Simulation summary

r²SCAN gives P diffusion along the coincidence-site-lattice interface between Rh(111) and Al-terminated α-Al$_{2}$O$_{3}$(0001) (matched at 3:1 surface cells, rotated by 30°, Al2O3 strained by -2.2% and -2.2%) (remark: this method missed its lab check; an idealized interface; the cell's two interfaces act on each other across the thin layer) a P_Rh–V_Rh pair migration barrier along [$\bar{1}$01] of 0.81 eV, a P_Rh–V_Rh pair migration barrier along [1$\bar{2}$1] of 0.81 eV, a P interstitial(cy) migration barrier along [$\bar{1}$01] of 0.95 eV and a P interstitial(cy) migration barrier along [1$\bar{2}$1] of 0.95 eV.